{"compound": "ordered WS0.5Se1.5", "space_group": "P-3m1", "system": "ordered, space group P-3m1, 5% unlike pairs", "method": "SevenNet-0+D3(BJ) (machine-learned potential)", "energy relative to the P-3m1 ordering with 20% unlike pairs [meV atom⁻¹]": 0.951}